Computed values

rhombohedral Ba2CoB2O6 (space group R-3m)
functional: PBEsol+DMFT
largest lasting magnetic moment of any d shell in the paramagnetic regime: 2.879 μ_B
largest instantaneous d-shell magnetic moment: 2.900 μ_B

tetragonal xenon(IV) fluoride (XeF4) (space group I4/m)
functional: r2SCAN+D3(BJ)
formation energy per atom: -0.7 eV per atom
measured: XeF4 (solid, P21/c): formation enthalpy -252 kJ/mol, or -0.522 eV/atom (298 K)

triclinic Pb5GeO8 (space group P-1), on the lattice of SnPb5O8
functional: HSE06
lowest photon energy hν with α ≥ 10 μm⁻¹: 3.524 eV
optical reflectivity at a wavelength of 589 nm: 16.54 %
refractive index at 589 nm: 2.371
k at 589 nm: 0.000
refractive index at 193 nm: 2.002
k at 193 nm: 1.449

Al2TiO5 (space group Pnnm), +1% biaxial strain in the (010) plane
functional: HSE06
a-axis length: 7.912 Å
lattice parameter b: 8.136 Å
lattice parameter c: 5.870 Å
crystallographic density Dx: 3.196 g/cm³
average nearest-neighbor distance ⟨dNN⟩: 1.827 Å
min. Ti–1NN distance: 1.772 Å
measured: unstrained Al2TiO5 (Cmcm): density 3.68 g/cm³ (theoretical full density)